Computed values

1. HgCdSeTe(11-20) surface in R3m, d_slab = 4.5 Å: LDA conduction band minimum below the vacuum level 3.9 eV